DFT results

Q: What does r2SCAN+rVV10 give for Fd-3m ScNi2(110) on Pnma LaYO3(100)?
A: The shortest distance across is 1.84 Å and the interface dipole is 1.68 eV.

Q: What does r2SCAN+rVV10 give for I23 Bi12SiO20(110) on P42/nmc ZrO2(100)?
A: The work of separation is 1.44 J/m², the shortest distance across is 2.09 Å and the interface dipole is -0.341 eV.

Task: estimate the r2SCAN+rVV10 with HSE06 band edges result for a film of tetragonal MnF₂(100) on cubic InSb(110).
Answer: valence offset (film less substrate) -2.75 eV and conduction offset (film less substrate) 1.98 eV

Q: What does G0W0 from r2SCAN (with r2SCAN's spin-orbit coupling added) give for Zn3Al2S6 (C2)?
A: The theoretical least direct gap by G0W0 with spin-orbit coupling is 4.31 eV and the theoretical excess of the least direct gap over the band gap by G0W0 with spin-orbit coupling is 0.00 eV.

Task: estimate the r2SCAN+rVV10 result for triclinic HfZrO₄(110) [baddeleyite (110)] on a cubic SrSe(100) substrate.
Answer: work of separation 0.748 J/m², shortest distance across 2.52 Å and interface dipole -0.263 eV

Q: What does r2SCAN give for amorphous HfSiO₄ with an AgNb metal gate (remark: a learned potential made the glass)?
A: The work function of the parted electrode is 3.92 eV and the unrelaxed work of separation is 0.351 J/m².

Q: What does r2SCAN+rVV10 with HSE06 band edges give for a film of cubic AlP(110) on orthorhombic PbO(100)?
A: The valence offset (film less substrate) is -0.523 eV and the conduction offset (film less substrate) is -1.16 eV.

Q: What does r2SCAN+rVV10 with HSE06 band edges give for a film of rhombohedral RbTbSe₂(0001) on cubic ZrO₂(111) (remark: 4f levels left out)?
A: The valence offset (film less substrate) is 4.60 eV and the conduction offset (film less substrate) is 2.14 eV.

Task: estimate the r2SCAN+rVV10 result for hexagonal Ba₄Ta₂O₉(101̄2) on an orthorhombic Mg₂SiO₄(100) substrate.
Answer: work of separation 1.23 J/m², shortest distance across 1.89 Å and interface dipole -0.451 eV

Q: What does r2SCAN+rVV10 with HSE06 band edges give for a cubic ZrB₁₂(100) contact on orthorhombic Na₂S₅(011), coincidence cell 3 (remark: this method failed a lab check: a barrier's change between two metals on one substrate)?
A: The electron barrier is 1.08 eV and the hole barrier is 1.70 eV.

Task: estimate the r2SCAN+rVV10 result for a W₀.₇₅Mo₀.₂₅S₂/WTeS van der Waals heterostructure.
Answer: binding energy 18.0 meV/Å², spacing 3.39 Å and interface dipole -0.0329 eV

Q: What does r2SCAN+rVV10 give for spinel Co₃O₄(110) on a cubic Si(110) substrate?
A: The work of separation is 3.13 J/m², the shortest distance across is 1.66 Å and the interface dipole is -0.549 eV.

Q: What does r2SCAN+rVV10 give for P6/mmm LaCu2(10-11) on R-3m SmSI(0001)?
A: The shortest distance across is 3.22 Å and the interface dipole is -0.532 eV.

Q: What does r2SCAN+rVV10 give for L12 ScRh₃(100) on a hexagonal NiSb(101̄0) substrate?
A: The work of separation is 2.82 J/m², the shortest distance across is 2.40 Å and the contact potential is 0.183 eV.

Task: estimate the r2SCAN+rVV10 with HSE06 band edges result for monolayer SnS2 on W(110) (remark: the sheet didn't stay whole; this method failed a lab check: a barrier's change between two contacts, against spectra).
Answer: electron barrier 0.878 eV and hole barrier 1.59 eV

Q: What does r2SCAN with HSE06 band edges give for amorphous HfO₂ with an Ir₃Cr metal gate (remark: a learned potential made the glass; doubtful)?
A: The hole barrier is 3.28 eV.